First-principles data

tetragonal LaRuSi in P4/nmm, r2SCAN-optimized geometry
functional: GGA-PBEsol
average Fermi velocity: 3.84 ×10⁵ m/s

orthorhombic NbNiB in Cmcm, geometry optimized at the r²SCAN level, axis convention c < a < b
functional: GGA-PBEsol
average Fermi velocity: 3.60 ×10⁵ m/s

hexagonal Al5W in P6322, r2SCAN-optimized geometry
functional: r²SCAN
average Fermi velocity: 8.19 ×10⁵ m/s

half-Heusler MgCuSb, r2SCAN-optimized geometry
functional: GGA-PBEsol
average Fermi velocity: 6.76 ×10⁵ m/s

orthorhombic Zr2CuSi4 in Cmcm, geometry optimized at the r²SCAN level, axis convention c < a < b
functional: r²SCAN
average Fermi velocity: 5.54 ×10⁵ m/s

L12 Pt3In in Pm-3m, r2SCAN structure
functional: GGA-PBEsol
average Fermi velocity: 4.63 ×10⁵ m/s

tetragonal Hf2Pd in I4/mmm, r2SCAN-optimized geometry
functional: r2SCAN+SOC
average Fermi velocity: 5.47 ×10⁵ m/s

In in I4/mmm, r2SCAN structure
functional: GGA-PBEsol
average Fermi velocity: 16.1 ×10⁵ m/s